Simulation summary

Crystal	Case	Method	Remark	Result
layered hexagonal ZnO alloyed with Co (16.7% of the cation sublattice), flat layers imposed	fully relaxed Zn40Co8O48 supercell, one special quasi-random structure	LDA	not checked against measurements	lattice constant a 3.370 Å; lattice constant c 4.387 Å
layered hexagonal AlN co-doped with 16.7 cat% Zn and 16.7 cat% Si, held flat	Al32Zn8Si8N48 SQS supercell, one configuration, coherent with wurtzite (0001) at +1% biaxial strain	PBEsol	not checked against measurements	lattice constant a 3.136 Å; lattice constant c 4.486 Å
zinc blende GaN co-doped with 25% Be and 25% Hf on the cation sites	fully relaxed Ga24Be12Hf12N48 supercell, one special quasi-random structure	LDA	not checked against measurements	lattice constant a 4.444 Å
layered hexagonal (held flat) GaN with Mg on 4.17% of the cation sites and Sn on 4.17% of the cation sites	stress-free, one quasi-random Ga44Mg2Sn2N48 cell	PBEsol	not checked against measurements	lattice constant a 3.332 Å; lattice constant c 4.718 Å
lanthanum-doped Hf0.25Zr0.75O2 in the polar Pca2_1 phase, La on 12.5% of cation sites with compensating V_O on 3.12% of O sites	fully relaxed Zr21Hf7La4O62 supercell, one special quasi-random structure	LDA	not checked against measurements; the polar phase is strongly distorted	lattice constant a 5.199 Å; lattice constant b 5.084 Å; lattice constant c 5.134 Å
rock salt Al0.67Sc0.33N with Zn on 2.08% of the cation sites and Ti on 2.08% of the cation sites	stress-free, one quasi-random Al30Sc16TiZnN48 cell	LDA	not checked against measurements	lattice constant a 4.185 Å
layered hexagonal (held flat) Zn0.67Mg0.33O with Se on 2.08% of the anion sites	fully relaxed Zn32Mg16O47Se supercell, one special quasi-random structure	r²SCAN+rVV10	not checked against measurements	lattice constant a 3.450 Å; lattice constant c 4.393 Å
anatase TiO2 with 2 In for Ti and 1 Mo for Ti in 16 formula units	lowest arrangement found, stress-free, space group C2, the ideal anatase cell's axes a ≤ b	r²SCAN+rVV10	not checked against measurements	lattice constant a 3.802 Å; lattice constant b 3.802 Å; lattice constant c 9.792 Å; volume per formula unit 35.38 Å³; largest deviation of a cell angle from 90° 0.1 degrees
layered hexagonal (held flat) Al0.67Sc0.33N with Si on 8.33% of the cation sites and C on 8.33% of the anion sites	stress-free, one quasi-random Al28Sc16Si4C4N44 cell	PBEsol	not checked against measurements	lattice constant a 3.420 Å; lattice constant c 4.309 Å
Zn/Hf co-doped rocksalt Al0.67Sc0.33N with 8.33% Zn and 8.33% Hf on the cation sites	fully relaxed Al24Sc16Hf4Zn4N48 supercell, one special quasi-random structure	r²SCAN+rVV10	not checked against measurements	lattice constant a 4.284 Å
wurtzite ZnS doped with 41.7% Ca on the cation sites	fully relaxed Zn28Ca20S48 supercell, one special quasi-random structure	r2SCAN	not checked against measurements	lattice constant a 4.186 Å; lattice constant c 6.155 Å
polar orthorhombic HfO2 (space group Pca2_1) with 9.38% of the cations replaced by Y and 9.38% by V	fully relaxed Hf26Y3V3O64 supercell, one special quasi-random structure	r²SCAN+rVV10	not checked against measurements	lattice constant a 5.301 Å; lattice constant b 5.017 Å; lattice constant c 5.068 Å
wurtzite Al0.67Sc0.33N co-doped with Ca (8.33% of cation sites) and Ti (8.33% of cation sites)	fully relaxed Al24Sc16Ti4Ca4N48 supercell, one special quasi-random structure	r²SCAN+rVV10	not checked against measurements	lattice constant a 3.356 Å; lattice constant c 4.972 Å
vacancy-compensated Al-doped zinc-blende ZnO (Al on 8.33% and vacancies on 4.17% of cation sites)	fully relaxed Zn42Al4O48 supercell, one special quasi-random structure	r2SCAN	-	lattice constant a 4.532 Å
Hf0.5Zr0.5O2:(La,Cl) in the polar Pca2₁ phase, 6.25% cation-site La and 3.12% anion-site Cl	fully relaxed Hf15Zr15La2O62Cl2 supercell, one special quasi-random structure	r2SCAN	not checked against measurements	lattice constant a 5.333 Å; lattice constant b 5.116 Å; lattice constant c 5.141 Å
anatase-phase TiO2 with 1 In substituted for Ti and 1 Li inserted interstitially in a cell of 16 formula units	lowest-energy configuration found, zero stress, space group Pmm2, ideal anatase axes a ≤ b	LDA	not checked against measurements; functionals give different space groups	lattice constant a 3.764 Å; lattice constant b 3.781 Å; lattice constant c 9.518 Å; volume per formula unit 33.87 Å³